Computed values

Calculations on ordered Mg$_{0.2}$Zn$_{0.8}$Se [R3m] with GW (G0W0 from r2SCAN) yield a calculated direct gap E$_{g}$,dir of 2.726 eV.
With DD-RSH-CAM, we obtain for monoclinic O$_{3}$Y$_{2}$ [C2/m] (+0.75% [100] uniaxial strain) a calculated direct gap E$_{g}$,dir of 7.302 eV. As measured, unstrained O3Y2 (Ia-3) has a band gap of 5.6 eV (approximate).
Calculations on AlBN$_{2}$ [R3m] (pressure: 1.5 GPa) with TM yield a calculated direct gap E$_{g}$,dir of 3.924 eV.
With mTASK, we obtain for Te2Se [R3m] (+2.4% biaxial strain in the (0001) plane, other dimensions held) a calculated direct gap E$_{g}$,dir of 1.048 eV.
With GW (G0W0 from HSE06), we obtain for AlIn$_{5}$N$_{6}$ [P31m] a calculated direct gap E$_{g}$,dir of 1.280 eV.
Calculations on GaIn$_{2}$P$_{2}$Sb [I-4m2] (pressure: 2 GPa) with HSEsol yield a calculated direct gap E$_{g}$,dir of 0.848 eV.
With DFT-LDA, we obtain for ordered PbS$_{0.25}$Se$_{0.25}$Te$_{0.5}$ [R3m] a calculated direct gap E$_{g}$,dir of 1.119 eV.
With r²SCAN, we obtain for Al$_{6}$AsP$_{5}$ [P-4m2] (+0.8% [001] uniaxial strain) a calculated direct gap E$_{g}$,dir of 1.855 eV.
Calculations on KTlS3 [Cmc21] (+2.25% shear strain between [001] and [010]) with HSE yield a calculated direct gap E$_{g}$,dir of 1.820 eV.
With HSE, we obtain for F$_{4}$SbTl [C2] a calculated direct gap E$_{g}$,dir of 5.468 eV.
With HSE, we obtain for Au$_{5}$Ba$_{2}$S$_{6}$Y [C2/m] (at the lattice parameters of Ba$_{2}$YAg$_{5}$S$_{6}$) a calculated direct gap E$_{g}$,dir of 1.806 eV.
Calculations on Cl$_{6}$PtSe$_{2}$ [P-1] with HSE06+D3(BJ) yield a calculated direct gap E$_{g}$,dir of 2.988 eV.
Calculations on BBr$_{3}$ [P6$_{3}$/m] with HSE06+D3 yield a calculated direct gap E$_{g}$,dir of 5.357 eV.
Calculations on K2CdSiS4 [C2] with DD-RSH-CAM yield a calculated direct gap E$_{g}$,dir of 4.864 eV.
With evGW0@r2SCAN, we obtain for AgBrCaI$_{2}$ [C2] a calculated direct gap E$_{g}$,dir of 4.777 eV.
Calculations on Be$_{3}$Cd$_{2}$S$_{3}$Se$_{2}$ [Imm2] with GW (G0W0 from r2SCAN) (remark: doubtful: differences from other cells or methods may come from unequal k-meshes, smearings or other settings) yield a calculated direct gap E$_{g}$,dir of 3.018 eV.